At the PET-OMAD-S (machine-learned potential) level, HfTaCN (P3m1, #156) (ordered P3m1 structure with 62% unlike-atom pairs) shows a formation energy of -0.86 eV per atom.
At the MACE-MPA-0 (machine-learned potential) level, W4S3Se3Te2 (P3m1) (remark: doubtful: it includes the strain energy of another functional's geometry) shows a formation energy of -0.49 eV per atom.
According to PET-OMAD-S (machine-learned potential), a freestanding sheet of MoS2 has a formation energy of -0.76 eV per atom.
According to r2SCAN+SOC, a freestanding sheet of ZrTe2I2 (remark: doubtful: it includes the strain energy of another functional's geometry) has a formation energy of -0.93 eV per atom.
According to MACE-MPA-0 (machine-learned potential), SiS2 (C2, #5) has a formation energy of -0.50 eV per atom. When SiS2 (Ibam) is measured, the formation enthalpy is -250.6 kJ/mol (298 K).
At the PBE level, CrMoN2 (P-3m1, #164) (remark: doubtful) shows a formation energy of -0.45 eV per atom.
At the PET-OMAD-S (machine-learned potential) level, SrMgTe4 (P21/c) shows a formation energy of -0.79 eV per atom.
According to SevenNet-l3i5 (machine-learned potential), Ga2BC2 (I4/mmm, #139) has a formation energy of 0.56 eV per atom.
According to PET-OMat-S (machine-learned potential), FeNiP (Pm, #6) has a formation energy of -0.50 eV per atom.
According to r2SCAN, NbVN2 (Pmm2, #25) has a formation energy of -1.27 eV per atom.
According to PBEsol, Ga6P4SbAs (Cm, #8) has a formation energy of -0.32 eV per atom.
At the PBEsol level, Ti4CrFe2Co (R3m, #160) (remark: doubtful: it includes the strain energy of another functional's geometry) shows a formation energy of -0.34 eV per atom.
According to SevenNet-0 (machine-learned potential), Ge2SSeTe2 (C2/m, #12) (remark: doubtful: it relaxed to a cell whose proportions differ from the given one's by over 8%) has a formation energy of -0.14 eV per atom.
According to r2SCAN, W2Ta2Se3Te5 (P3m1, #156) (remark: doubtful: it includes the strain energy of another functional's geometry) has a formation energy of -0.41 eV per atom.
According to MACE-MPA-0 (machine-learned potential), Au2BiInO4 (P-3m1, #164) has a formation energy of -0.95 eV per atom.
At the SevenNet-l3i5 (machine-learned potential) level, ZrTi2N3 (Immm, #71) shows a formation energy of -1.70 eV per atom.